Simulation summary

AlF3 (space group P6/mmm); HSE06; theoretical bandgap energy: 10.14 eV; vs experiment: AlF3 (R-3c): band gap = 11.0 eV (approximate value)
YCuIn (space group P-62m); r2SCAN, from the Fermi surface; average plasma frequency: 3.65 eV
CdNi (space group P4/mmm); r2SCAN; density ρ: 9.70 g cm⁻³; cohesion energy: 2.78 eV per atom; DOS at the Fermi level: 0.365 per eV per atom
AlInO8W2 (space group P-3m1); r2SCAN; atomic volume: 16.4 A^3/atom
Be2CoCu (space group Fm-3m); r2SCAN; maximum on-site magnetic moment: 1.15 μ_B; saturation magnetisation μ_0M_s: 0.00 T; abs(P(E_F)): 0.0 %; FM stabilisation energy against the most favourable competing order: -85 meV per magnetic atom
CdMn2Br6 (space group P-31m); r2SCAN+U+rVV10, averaged at 300 K; mean hole effective mass m_h*: 3.55 m0
Fe4Ru2Si3Ti3 (space group I4/mmm), temperature: 300; Boltzmann equation in PET-OMat, on a structure that the potential relaxed and DFT didn't; mean LTC at room temperature (phonon Boltzmann equation, machine-learned force field): 26.34 W/(m K); largest principal value of the lattice thermal conductivity tensor at room temperature (machine learning interatomic potential, phonon BTE): 29.51 W/(m K); lattice thermal conductivity along the least conductive direction at room temperature (BTE, machine-learned potential): 20.01 W/(m K); lattice thermal conductivity anisotropy ratio κ_max/κ_min at room temperature (BTE, machine-learned potential): 1.47; isotopically pure mean κ_L at room temperature (MLIP, BTE): 29.79 W/(m K); avg. phonon linewidth/frequency (300 K, BTE, ML potential): 0.3 %
Li2SrSiO4 (lithium strontium orthosilicate) (space group P3121); BEEF-vdW; formation energy from the elements: -2.73 eV per atom
YPd2Be5 (space group P-6m2); r2SCAN; electrical resistivity due to phonon scattering at room temperature in the direction of highest conductivity, calculated with r²SCAN: 25.85 μΩ·cm; resistivity anisotropy ρ_max/ρ_min (r2SCAN): 1.11; phonon-limited resistivity at 77 K from the Ziman formula (r2SCAN): 3.30 μΩ·cm; temperature coefficient of the phonon-limited resistivity at room temperature in r2SCAN: 0.426 % per K; Drude relaxation time at room temperature (r2SCAN): 10.5 fs; unscreened plasma frequency ω_p from the r²SCAN functional: 4.10 eV
Hf2S4Sr (space group P2/m); r2SCAN, from the optical spectrum; free-carrier plasma frequency ω_p: 3.93 eV
C2ScTi (space group R-3m); PBEsol; net spin moment: 0.00 Bohr magnetons per atom
W2O3Cl4 (space group C2/m); r2SCAN+D4; theoretical bandgap energy: 0.00 eV
BF5Hg3 (space group C2); optB86b-vdW; atomic volume: 21.4 A^3/atom
LiScNiSn (space group F-43m); r2SCAN+rVV10; density ρ: 6.19 g cm⁻³; formation energy with respect to competing phases: -67 meV/atom; cohesion energy: 4.19 eV per atom
Tl2SiF6 (thallium hexafluorosilicate) (space group Fm-3m); HSE06; theoretical minimum direct band gap: 6.05 eV
AcNaO2 (space group I41/amd); HSE06; atomic volume: 18.2 A^3/atom
AlO2Tl (space group I-42d); r2SCAN (remark: without LO-TO splitting); highest-frequency Γ mode without LO–TO splitting: 874 cm⁻¹
F7HfRbSr (space group Cmcm); r2SCAN (remark: without LO-TO splitting); highest-frequency Γ mode without LO–TO splitting: 587 cm⁻¹
FO2RbSe (space group Cc); r2SCAN; formation energy from the elements: -1.66 eV per atom
Cl4O3Ta2 (space group Pnma); an optimally tuned hybrid with spin-orbit coupling; theoretical bandgap energy: 5.77 eV
PdSiSr (space group P213); r2SCAN, from the optical spectrum; free-carrier plasma frequency ω_p: 2.56 eV
BaH3Na (space group R-3c); r2SCAN; ε(0): 23.4
MoO6W (space group Pc); r2SCAN+rVV10 (remark: without LO-TO splitting); highest-frequency Γ mode without LO–TO splitting: 1054 cm⁻¹
K2MgZnF6 (space group Fm-3m); r2SCAN+U; atomic volume: 12.9 A^3/atom
stishovite (SiO2) (space group P42/mnm); r2SCAN; density ρ: 4.27 g cm⁻³; formation energy with respect to competing phases: 143 meV/atom; cohesion energy: 6.33 eV per atom; vs experiment: density = 4.29 g/cm³ (stishovite, from X-ray cell), cohesive energy = 1809.7 kJ/mol (stishovite, 298 K, enthalpy of atomisation from thermochemical data)
GaIr3SiY (space group P-6m2); r2SCAN; atomic volume: 16.6 A^3/atom
PbSnS2 (space group R-3m); HSE06; theoretical minimum direct band gap: 0.24 eV
BiTh2N2 (space group I4/mmm); r2SCAN+rVV10, for the best-conducting or the mean polarisation; lowest plasmon energy for the most conductive or the average polarisation: 1.70 eV
Na3Be2(N3)N2 (space group P21); r2SCAN; atomic volume: 13.1 A^3/atom
Tc5Ti (space group P-62m); r2SCAN; formation energy from the elements: 0.01 eV per atom
LiMg2N (space group P63/mmc); PBE; density ρ: 1.79 g cm⁻³; formation energy with respect to competing phases: 106 meV/atom; cohesion energy: 2.85 eV per atom; DOS at the Fermi level: 0.25 per eV per atom
Mn3S2Se (space group I4/mmm); HSE06+D3; net spin moment: 0.00 Bohr magnetons per atom